Relaxed structures from a DFT study of Ca on Hf's site next to Ta on Hf's site in HfO2 (P21/c)

They can include metastable forms and reference structures, such as a clean host or a free molecule. Learned potentials proposed many of the starting structures, and made any amorphous part.

A periodic cell (CaHf46O96Ta, charge -1), relaxed in r2SCAN:
144
Lattice="-4.2421 10.3633 -5.2226 4.2421 10.3633 5.2226 11.0983 -5.1817 -5.2226" pbc="T T T"
Hf 7.751 7.552 -8.893
O 6.089 6.508 -8.032
O 6.58 3.827 -7.832
O 6.658 9.14 -7.725
O 8.475 1.75 -7.005
O 3.358 6.925 -7.009
O 8.487 7.053 -7.04
Hf 5.086 2.814 -6.755
Hf -0.02 7.99 -6.743
Hf 5.128 7.953 -6.737
Hf 7.307 0.211 -6.318
Ca 7.301 5.346 -6.33
Hf 2.194 5.401 -6.312
Hf 2.211 10.576 -6.305
Hf 7.313 10.586 -6.31
O 9.069 9.568 -6.062
O 9.036 -0.86 -6.036
O 3.909 4.336 -6.05
O -1.187 9.501 -6.031
O 3.929 9.496 -6.034
O 9.211 4.319 -5.918
O 10.857 -3.853 -5.363
O 5.729 1.29 -5.346
O 10.862 1.345 -5.33
O 0.613 6.521 -5.337
O 10.829 6.491 -5.308
O 0.629 11.7 -5.335
O 5.727 11.704 -5.336
O 10.85 11.712 -5.324
O 5.669 6.584 -5.224
O 6.133 3.753 -5.072
O 1.12 9.028 -5.102
O 6.263 9.052 -5.112
O 8.052 0.882 -4.418
O 2.906 6.023 -4.396
O -2.181 11.219 -4.406
O 2.935 11.22 -4.406
O 8.041 11.225 -4.399
O 8.171 6.025 -4.232
Hf 9.767 -0.219 -4.126
Ta 9.722 4.942 -4.138
Hf 4.671 4.974 -4.145
Hf -0.461 10.146 -4.128
Hf 4.662 10.133 -4.144
Hf 9.769 10.141 -4.138
Hf 9.771 15.335 -4.127
Hf 6.837 2.357 -3.716
Hf 12.004 2.375 -3.694
Hf 1.764 7.549 -3.698
Hf 6.86 7.546 -3.695
Hf 11.983 7.55 -3.704
Hf 1.756 12.738 -3.697
Hf 6.863 12.737 -3.698
Hf 11.964 12.755 -3.693
O 8.613 3.483 -3.453
O -1.597 13.829 -3.468
O 8.572 -1.697 -3.417
O 3.483 3.451 -3.421
O -1.639 8.649 -3.398
O 3.489 8.625 -3.424
O 8.6 8.627 -3.438
O 3.491 13.803 -3.439
O 8.525 13.848 -3.427
O 10.415 6.395 -2.756
O 5.3 1.256 -2.73
O 10.409 1.277 -2.725
O 0.196 6.425 -2.723
O 5.295 6.423 -2.68
O 0.19 11.615 -2.717
O 5.289 11.605 -2.722
O 10.413 11.579 -2.719
O 5.297 16.802 -2.73
O 5.786 -1.248 -2.494
O 0.684 3.92 -2.495
O 5.806 3.924 -2.489
O 10.86 3.954 -2.532
O 0.685 9.101 -2.485
O 5.802 9.094 -2.51
O 10.91 9.081 -2.496
O 0.704 14.303 -2.508
O 5.778 14.291 -2.501
O 2.504 1.733 -1.795
O 7.614 1.739 -1.804
O 12.709 1.769 -1.781
O 2.491 6.921 -1.783
O 7.585 6.942 -1.76
O 12.714 6.916 -1.798
O 2.491 12.096 -1.793
O 7.598 12.089 -1.797
O 2.493 17.279 -1.79
Hf -0.888 2.806 -1.519
Hf 4.224 2.816 -1.524
Hf 9.337 2.802 -1.514
Hf -0.872 7.975 -1.514
Hf 4.223 7.985 -1.52
Hf 9.324 7.988 -1.527
Hf -0.914 13.17 -1.542
Hf 4.218 13.168 -1.525
Hf 1.324 0.222 -1.09
Hf 1.329 5.39 -1.082
Hf 6.432 5.4 -1.08
Hf 11.55 5.403 -1.088
Hf 1.319 10.578 -1.074
Hf 6.435 10.578 -1.094
Hf 1.32 15.762 -1.078
O 3.065 4.34 -0.826
O 8.164 4.327 -0.828
O 13.268 4.327 -0.82
O 3.057 9.511 -0.819
O 8.164 9.501 -0.82
O 3.05 14.686 -0.82
O 4.865 6.527 -0.094
O 9.965 6.514 -0.129
O 4.871 11.699 -0.118
O 5.364 3.848 0.111
O 10.464 3.842 0.096
O 0.242 3.855 0.114
O 5.364 9.028 0.106
O 10.47 9.018 0.111
O 0.25 14.204 0.118
O 5.354 14.206 0.11
O 0.256 19.401 0.08
O 0.315 9.053 0.178
O 2.067 6.044 0.822
O 7.167 6.029 0.832
O 12.265 6.046 0.806
O 2.081 11.242 0.808
O 7.173 11.217 0.813
O 2.061 16.4 0.824
Hf 3.802 4.973 1.093
Hf 8.899 4.966 1.084
Hf 8.9 10.141 1.083
Hf 3.796 10.152 1.082
Hf 3.78 15.326 1.087
Hf 6.001 7.557 1.53
Hf 11.123 7.56 1.529
Hf 6.011 12.742 1.522
O 2.63 8.639 1.801
O 7.728 8.625 1.792
O 2.615 13.812 1.797
O 4.424 6.446 2.513
O 4.435 11.622 2.49
O 4.937 9.115 2.712
Hf 3.359 8.002 3.704

A periodic cell (CaHf46O96Ta, charge -2, net moment 1 μB), relaxed in r2SCAN:
144
Lattice="-4.2421 10.3633 -5.2226 4.2421 10.3633 5.2226 11.0983 -5.1817 -5.2226" pbc="T T T"
Hf 7.745 7.555 -8.925
O 6.18 6.446 -7.977
O 6.678 9.096 -7.751
O 6.665 3.922 -7.722
O 8.486 1.728 -7.018
O 3.348 6.908 -7.031
O 8.48 6.921 -7.017
Hf 5.089 2.811 -6.737
Hf -0.021 7.987 -6.747
Hf 5.093 7.983 -6.738
Hf 7.31 0.209 -6.313
Hf 2.202 5.396 -6.308
Hf 7.317 5.404 -6.282
Hf 2.185 10.58 -6.313
Hf 7.29 10.557 -6.3
O 9.069 4.305 -6.09
O -1.185 9.519 -6.051
O 9.054 -0.863 -6.04
O 3.896 4.295 -6.034
O 3.847 9.466 -6.037
O 9.033 9.498 -6.021
O 5.657 6.448 -5.422
O 10.858 -3.845 -5.349
O 5.73 1.321 -5.334
O 10.847 1.327 -5.329
O 0.618 6.515 -5.337
O 10.854 6.519 -5.333
O 0.61 11.703 -5.334
O 5.736 11.732 -5.331
O 10.861 11.716 -5.326
O 6.146 9.123 -5.216
O 6.226 3.817 -5.117
O 1.102 9.023 -5.115
O 8.039 0.832 -4.4
O 8.056 5.898 -4.437
O 2.92 6.03 -4.401
O -2.182 11.214 -4.404
O 2.917 11.225 -4.409
O 8.036 11.191 -4.381
Hf 9.752 4.961 -4.152
Hf 9.774 -0.229 -4.135
Hf 4.695 5.004 -4.125
Hf -0.454 10.148 -4.136
Hf 4.652 10.14 -4.141
Hf 9.805 10.154 -4.119
Hf 9.773 15.333 -4.134
Hf 6.875 2.367 -3.699
Hf 11.981 2.372 -3.685
Hf 1.761 7.551 -3.7
Ca 6.875 7.605 -3.695
Hf 11.975 7.559 -3.687
Hf 1.756 12.74 -3.702
Hf 6.873 12.738 -3.707
Hf 11.989 12.745 -3.692
O -1.612 8.611 -3.453
O 8.591 -1.733 -3.431
O 8.632 3.389 -3.446
O 3.498 3.462 -3.423
O 3.469 8.621 -3.438
O 8.821 8.598 -3.354
O -1.621 13.812 -3.424
O 3.484 13.804 -3.427
O 8.602 13.817 -3.428
O 10.419 1.235 -2.717
O 5.293 1.255 -2.725
O 0.181 6.425 -2.728
O 10.416 6.43 -2.713
O 0.185 11.619 -2.723
O 10.415 11.626 -2.715
O 5.293 11.666 -2.74
O 5.283 16.806 -2.724
O 5.195 6.372 -2.626
O 5.785 -1.254 -2.514
O 0.695 3.93 -2.502
O 5.833 3.91 -2.505
O 10.914 3.92 -2.487
O 0.681 9.111 -2.508
O 11.059 9.126 -2.507
O 5.69 9.205 -2.459
O 0.683 14.292 -2.5
O 5.793 14.302 -2.504
O 2.501 1.747 -1.787
O 7.611 1.716 -1.795
O 12.72 1.74 -1.777
O 2.463 6.937 -1.78
O 12.749 6.9 -1.805
O 2.492 12.098 -1.791
O 7.608 12.089 -1.798
O 2.482 17.299 -1.768
O 7.68 6.911 -1.617
Ta 9.331 8.016 -1.554
Hf -0.883 2.806 -1.536
Hf 4.24 2.828 -1.53
Hf 9.334 2.812 -1.521
Hf -0.875 7.978 -1.528
Hf 4.239 7.979 -1.532
Hf -0.894 13.173 -1.518
Hf 4.225 13.169 -1.532
Hf 1.33 0.223 -1.094
Hf 1.329 5.402 -1.084
Hf 6.449 5.446 -1.091
Hf 11.533 5.42 -1.089
Hf 1.327 10.574 -1.079
Hf 6.425 10.583 -1.092
Hf 1.324 15.764 -1.085
O 3.053 4.332 -0.813
O 8.16 4.298 -0.806
O 13.275 4.333 -0.814
O 3.044 9.503 -0.809
O 8.154 9.491 -0.806
O 3.058 14.701 -0.831
O 4.85 6.532 -0.064
O 9.96 6.521 -0.102
O 4.865 11.698 -0.117
O 0.257 3.84 0.103
O 5.352 3.843 0.112
O 10.484 3.863 0.116
O 0.266 9.011 0.105
O 5.355 9.03 0.134
O 10.448 9.013 0.09
O 0.262 14.214 0.096
O 5.356 14.203 0.109
O 0.249 19.401 0.117
O 2.055 6.035 0.83
O 12.291 6.053 0.809
O 2.062 11.22 0.817
O 7.172 11.22 0.828
O 2.053 16.389 0.828
O 7.134 5.996 0.879
Hf 3.795 4.97 1.091
Hf 8.892 4.968 1.084
Hf 3.784 10.144 1.084
Hf 8.893 10.142 1.085
Hf 3.787 15.322 1.083
Hf 5.993 7.553 1.532
Hf 11.105 7.552 1.515
Hf 6.02 12.747 1.525
O 2.615 8.627 1.801
O 7.722 8.623 1.797
O 2.645 13.789 1.774
O 4.42 6.434 2.522
O 4.448 11.618 2.491
O 4.918 9.109 2.734
Hf 3.339 7.997 3.709

A periodic cell (CaHf46O96Ta, charge -3, net moment 2 μB), relaxed in r2SCAN:
144
Lattice="-4.2421 10.3633 -5.2226 4.2421 10.3633 5.2226 11.0983 -5.1817 -5.2226" pbc="T T T"
Hf 7.746 7.559 -8.925
O 6.185 6.448 -7.975
O 6.668 3.923 -7.721
O 6.682 9.094 -7.75
O 8.484 1.726 -7.023
O 3.353 6.902 -7.034
O 8.485 6.922 -7.019
Hf 5.089 2.814 -6.736
Hf -0.026 7.986 -6.741
Hf 5.095 7.986 -6.737
Hf 7.293 0.194 -6.319
Hf 2.201 5.399 -6.302
Hf 7.319 5.407 -6.281
Hf 2.18 10.576 -6.32
Hf 7.29 10.563 -6.301
O 9.067 4.302 -6.091
O 9.063 -0.863 -6.044
O 3.897 4.302 -6.027
O -1.188 9.522 -6.044
O 3.842 9.459 -6.034
O 9.034 9.503 -6.032
O 5.661 6.451 -5.42
O 10.865 -3.84 -5.35
O 5.731 1.33 -5.334
O 10.852 1.33 -5.33
O 0.617 6.516 -5.326
O 10.855 6.517 -5.338
O 0.609 11.697 -5.338
O 5.723 11.724 -5.337
O 10.871 11.729 -5.333
O 6.147 9.125 -5.214
O 6.228 3.822 -5.117
O 1.1 9.021 -5.11
O 8.055 0.85 -4.41
O 8.065 5.906 -4.444
O 2.921 6.035 -4.398
O -2.181 11.216 -4.4
O 2.913 11.221 -4.413
O 8.042 11.23 -4.409
Hf 9.769 -0.231 -4.14
Hf 4.7 5.007 -4.123
Hf 9.754 4.957 -4.147
Hf -0.455 10.147 -4.133
Hf 4.653 10.141 -4.14
Hf 9.792 10.144 -4.114
Hf 9.776 15.335 -4.134
Hf 6.871 2.359 -3.704
Hf 11.982 2.374 -3.685
Hf 1.76 7.552 -3.696
Ca 6.895 7.614 -3.678
Hf 11.972 7.557 -3.689
Hf 1.759 12.738 -3.704
Hf 6.874 12.741 -3.709
Hf 11.984 12.738 -3.691
O -1.613 8.608 -3.455
O 8.593 -1.727 -3.422
O 8.625 3.396 -3.44
O 3.499 3.468 -3.421
O 3.465 8.624 -3.436
O 8.785 8.667 -3.351
O -1.618 13.812 -3.428
O 3.482 13.793 -3.424
O 8.597 13.836 -3.42
O 5.291 1.249 -2.729
O 10.421 1.232 -2.719
O 0.181 6.424 -2.725
O 10.427 6.407 -2.718
O 0.185 11.619 -2.724
O 10.404 11.633 -2.716
O 5.292 11.67 -2.748
O 5.273 16.81 -2.7
O 5.192 6.378 -2.628
O 5.775 -1.265 -2.506
O 0.698 3.933 -2.501
O 5.836 3.912 -2.508
O 10.915 3.908 -2.482
O 0.678 9.11 -2.505
O 11.102 9.123 -2.534
O 5.684 9.209 -2.457
O 0.686 14.292 -2.504
O 5.789 14.311 -2.501
O 7.611 1.706 -1.8
O 12.726 1.736 -1.79
O 2.501 1.753 -1.782
O 2.463 6.937 -1.779
O 12.77 6.888 -1.823
O 2.491 12.095 -1.791
O 7.598 12.115 -1.799
O 2.476 17.299 -1.761
O 7.693 6.891 -1.621
Hf -0.884 2.806 -1.541
Hf 4.247 2.827 -1.535
Hf 9.334 2.812 -1.519
Hf -0.884 7.973 -1.528
Hf 4.243 7.98 -1.532
Ta 9.397 8.006 -1.534
Hf -0.892 13.177 -1.518
Hf 4.227 13.166 -1.533
Hf 1.331 0.226 -1.094
Hf 1.33 5.402 -1.083
Hf 11.526 5.434 -1.083
Hf 6.467 5.457 -1.094
Hf 1.327 10.573 -1.078
Hf 6.447 10.578 -1.087
Hf 1.319 15.763 -1.083
O 3.056 4.333 -0.816
O 8.158 4.284 -0.793
O 13.273 4.328 -0.808
O 3.043 9.5 -0.811
O 8.154 9.543 -0.805
O 3.061 14.703 -0.834
O 4.852 6.531 -0.066
O 4.86 11.703 -0.115
O 9.97 6.462 -0.046
O 0.264 3.844 0.105
O 5.349 3.834 0.112
O 10.487 3.849 0.118
O 0.265 9.012 0.106
O 5.352 9.027 0.137
O 10.525 9.047 0.117
O 0.263 14.21 0.083
O 5.359 14.206 0.11
O 0.253 19.409 0.12
O 2.06 6.036 0.827
O 12.319 6.078 0.8
O 2.066 11.216 0.809
O 7.17 11.232 0.837
O 2.054 16.384 0.829
O 7.131 5.99 0.891
Hf 3.8 4.968 1.086
Hf 8.897 4.971 1.093
Hf 3.787 10.147 1.081
Hf 8.885 10.112 1.058
Hf 3.787 15.32 1.083
Hf 5.991 7.549 1.535
Hf 11.097 7.549 1.516
Hf 6.021 12.748 1.524
O 2.616 8.63 1.798
O 7.7 8.63 1.816
O 2.658 13.778 1.762
O 4.419 6.432 2.518
O 4.456 11.616 2.491
O 4.915 9.11 2.738
Hf 3.339 8.002 3.71
